Computed values

formula & space group & case & theory & result \\
\hline
monoclinic MgCa$_{3}$Cl$_{8}$ & C2/m, no. 12 & - & PET-MAD-S 1.6+D3(BJ) (machine-learned potential) & atomic volume 26.1 Å^3/atom \\
PtZrSn$_{2}$S$_{8}$ & - & 2D sheet & PBEsol & mean nearest-neighbour distance 2.455 Å; thickness t measured between outermost atomic centres 3.014 Å; a-axis length 7.125 Å; b 12.58 Å; average nearest-neighbor distance around Pt (CN = 6) 2.400 Å; average nearest-neighbor distance around Zr (CN = 6) 2.570 Å \\